crystal, space group, theory, result
Tl2PdF8, C2/m, DFT-r2SCAN, calculated direct band gap 0.60 eV; calculated band gap including spin-orbit coupling 0.56 eV
monoclinic Ca4PtN (calcium platinum nitride), C2/c, DFT-r2SCAN, optical reflectivity R at 450 nm 25 %; optical reflectivity R at 550 nm 28 %; optical reflectivity R at 633 nm 37 %; optical reflectivity R at 650 nm 41 %
stannite Ag2CdGeSe4, -, r2SCAN+rVV10 shifted to the HSE06 gap, refractive index n (λ → ∞) 2.84; clamped-ion dielectric permittivity ε(∞) 8.05; real part of the complex refractive index at 589 nm 3.05; birefringence Δn at long wavelengths 0.067; birefringence at a wavelength of 589 nm 0.222; absorption threshold for vertical transitions at α = 1 μm⁻¹ 0.89 eV
C6H4Cl3N, P21, r2SCAN+rVV10, hole effective mass along b 15 m0